Computed values

- WTiS2Se2 (space group P3m1), at 6 GPa: vdW-DF-cx average DOS within approximately ±0.2 eV of the Fermi level 0.312 states/eV per atom
- cubic potassium hexabromoosmate(IV): RPBE net magnetization 0.22 μB/atom
- Sn5ZnSe6 (space group R3): PBEsol (remark: doubtful: the gap is so narrow that the bands may be crossed or inverted) calculated bandgap energy 0.14 eV
- BaLaBiCl8 (space group C2), uniaxially strained by -1% along [010]: PBEsol (remark: doubtful) CBM effective mass 0.94 m_0